Simulation summary

Formula & Symmetry & Theory & Bulk resistivity times mean free path along the axis where the product is largest [×10⁻¹⁶ Ω m²] \\
\hline
Sr2InSn5 & Immm & r2SCAN & 13.9 \\
CaPd2Si3 & C2/m & r2SCAN & 49.0 \\